DFT results

Crystal & Space group & Functional & Average distance between Au and its 14 nearest neighbours [Å] & Average distance between Ag and its 14 nearest neighbours [Å] \\
\hline
Ta16AgAu & C2/m & r2SCAN & 3.058 & 3.057 \\